DFT-PBE run on ordered Ge0.5Si2.5N4 [R-3m], Vac_N× defect (next to 1 Ge and 3 Si), cell size N_atoms = 28 finished: mean outward shift of the defect site's first shell of neighbours = -0.014 Å, largest shift of a host atom = 0.228 Å
r2SCAN+rVV10 run on B6 Eu1 [Pm-3m], (110) face, 8.8 Å thick finished: net moment = 1.0 μB per atom
rev-vdW-DF2 run on Ga2 Ir1 Li1, (110)-oriented film, approximately 8 Å thick, with Cd on the outermost Li sites finished: theoretical band gap = 0.0 eV
DFT-PBE run on Nb1 O5 V1 [Pmn21] finished: lattice constant a = 3.722 Å, lattice constant b = 4.111 Å, lattice constant c = 12.40 Å, density = 3.917 g/cm³, mean distance to the nearest neighbour = 1.770 Å, shortest distance between two atoms = 1.596 Å
DFT (LDA) run on Cd2 Hg1 S5 Zn2 [R3m], Ga_Zn defect (site 2 of 2), 1-in-8 replacement finished: theoretical gap between filled and empty levels = 0.000 eV
DFT-PBEsol run on rutile MgF2 [P42/mnm], Vac_Mg× defect, cell size N_atoms = 24 (remark: doubtful) finished: net spin moment of the cell = 2 μB, largest spin moment on one atom = 0.390 μB
PW91 run on Al3PAs2 [Imm2] (remark: doubtful: it includes the strain energy of another functional's geometry) finished: energy of formation = -0.6 eV per atom
PBE+D3(BJ) run on B2 Ba2 Ca1 O6 [C2/m], (100) face, 4.2 Å thick finished: electron affinity = 0.7 eV
DFT-PBE run on C [Fd-3m], (110) surface, 5.0 Å film, hydrogen-capped finished: electron affinity = 1.2 eV
DFT (r2SCAN) run on CoP2 [P21/c], (010) surface, 11.1 Å film finished: surface energy = 1.8 J/m²
PBE+D3(BJ) run on spinel Si3N4, Ga_Si defect (4-fold site), 1-in-12 replacement finished: theoretical widest gap near the Fermi level = 3.372 eV, theoretical gap between filled and empty levels = 0.000 eV [measured: undoped Si3N4 (γ, spinel, Fd-3m): band gap = 5.05 eV (direct)]
DFT (r2SCAN) run on In1 Li1 O6 W2 [Fm-3m] finished: energy of formation = -1.9 eV per atom
DFT-PBEsol run on Be5 Cd1 O6 [Cm], Vac_O× defect (site 5 of 6), 36-site supercell, all Δμ = 0 relative to the elemental phases (remark: doubtful: it includes the strain energy of another functional's geometry) finished: defect formation energy = 5.7 eV
DFT-PBEsol run on Al2 Ga1 In1 Se6 [P1] finished: density = 4.627 g/cm³, mean distance to the nearest neighbour = 2.397 Å, lattice constant a = 6.674 Å, lattice constant b = 6.733 Å, lattice constant c = 6.813 Å, mean distance from Ga to its 4 nearest neighbours = 2.437 Å
PBE0@PBE run on ordered PbTe0.5Se0.5, ultrathin sheet finished: ionization potential = 5.0 eV
SCAN run on TaNbP2 [Cm], Ti substituting for Ta (site 2 of 2), 25% Ti finished: theoretical gap between filled and empty levels = 0.000 eV
DFT (LDA) run on Ge1 P1 Te2 Ti1 [R3m] finished: theoretical band gap = 0.0 eV
DFT (LDA) run on Mo2Re [Fmmm], (001) surface, 6.6 Å film (remark: doubtful: it includes the strain energy of another functional's geometry) finished: surface energy = 3.4 J/m²
hybrid DFT (HSE06) run on Cd1 Mg2 O4 Zn1 [P3m1] finished: theoretical band gap = 2.4 eV
DFT-PBEsol run on WZ GaAs, (10-10) face, 10.4 Å thick finished: electron affinity = 3.9 eV [measured: GaAs (cubic, F-43m): electron affinity = 4.07 eV]
PET-OMat-S (machine-learned potential) run on TiSi [Cmmm], (010) surface, 8.4 Å film finished: surface energy = 1.0 J/m²
PET-OMAD-S+D3(BJ) (machine-learned potential) run on ordered BaSe0.75S1.25 [P1], Sb_S defect (site 4 of 5), 1-in-15 replacement finished: substitution energy = 1.8 eV
DFT-PBEsol run on chalcopyrite CuGaS2 [I-42d], (110) surface, 11.3 Å film finished: electron affinity = 4.1 eV
PBE+D3 run on CdSnAsP [I212121] finished: volume = 27 Å³ per atom
DFT-PBE run on S2 Se2 Te1 Zn5 [I-4m2] (remark: doubtful) finished: hole mass (harmonic mean over directions) = 0.279 m_e
PET-OMat-S (machine-learned potential) run on ordered NiAs0.5Sb0.5 [P-6m2], Vac_Ni× defect, 32-site supercell, all Δμ = 0 relative to the elemental phases finished: defect formation energy = 0.6 eV
DFT-PBEsol run on Cd1 Mg1 O4 Zn2 [P3m1], (11-20) face, 8.3 Å thick finished: electron affinity = 4.5 eV
HSE06@PBE run on wurtzite BeO, (10-10) face, 4.7 Å thick finished: ionization potential = 8.2 eV
MS2 run on S2 Ta1 [R-3m] finished: density of states within about 0.2 eV of the Fermi level = 0.458 states/eV per atom, mean Fermi velocity = 5.626 10⁵ m/s
DFT (LDA) run on ordered In0.5Ga0.5Bi [P-4m2], (001) face, 9.5 Å thick finished: mean distance to the nearest neighbour = 2.939 Å, distance between the film's outermost nuclei = 8.394 Å, shortest distance between two atoms = 2.917 Å
DFT-PBEsol run on As1 In3 P1 Sb1 [Pmm2] finished: energy of formation = -0.1 eV per atom
DFT (r2SCAN) run on Hf2 P1 S15 Sn6 [Cm], well-separated dopants finished: theoretical widest gap near the Fermi level = 0.486 eV, theoretical gap between filled and empty levels = 0.486 eV